| Formula | Space group | Functional | Remark | Enthalpy of mixing ΔH_mix from the Cmc21 end members Zn₂PSb₃ and Zn₂PAs₃ [meV per atom] |
|---|---|---|---|---|
| Zn₂PSb₂As | Cc | HSE | doubtful: it includes the strain energy of another functional's geometry | -3.704 |